First-principles data

cubic silicon carbide (SiC) [F-43m], substitutional N on the C site at the Si-core 90° Shockley partial, Burgers vector 1/6⟨112⟩, line along ⟨110⟩, glide plane (111), core structure: glide set, with the double-period reconstruction, one defect per 12.3 Å of line | HSE06 on r2SCAN geometries (remark: not checked against measurements) | most stable charge state at the dislocation core with the Fermi level at mid-gap 1 e | thermodynamically stable defect charge state in bulk, midgap Fermi level 1 e